Computed values

compound	system	theory	remark	O 1s binding energy shift in the initial-state approximation, relative to the O mean in the pristine film [eV]	initial-state oxygen 1s core-electron binding energy minus that of the same atom without the defect [eV]
amorphous InGaZnO_x (In/Ga/Zn molar ratio 3/2/1)	O atom (bonded to 1 In and 2 Ga; 3.19 Å from the defect) at an O vacancy holding one H (charge -1; as H on metal; the missing O was bonded to 2 In and 2 Ga; nearest metals Ga at 1.6 Å, In at 2.1 Å, Ga at 2.2 Å, In at 2.8 Å and Zn at 3.4 Å)	DFT (r2SCAN)	not checked against measurements; a learned potential made the glass; it may ionize in a larger cell; metals trap two of the electrons, and in HSE06 such forms are almost never as stable as charge +1; without the cell's charged background, about 0.2 eV higher per unit of positive charge; with the core hole its sign may differ	0.33	-0.31
amorphous oxide of In and Ga in the atomic ratio 2:1	O atom (bonded to 2 In and 1 Ga; 2.84 Å from the defect) at an O vacancy holding one H (charge +1; as H on metal; the missing O was bonded to 2 In and 2 Ga; nearest metals Ga at 1.8 Å, Ga at 2.6 Å, In at 2.7 Å, Ga at 3.5 Å and Ga at 3.5 Å)	DFT (r2SCAN)	not checked against measurements; a learned potential made the glass; includes a lasting rearrangement of the glass; without the cell's charged background, about 0.2 eV higher per unit of positive charge; with the core hole its sign may differ	0.13	0.12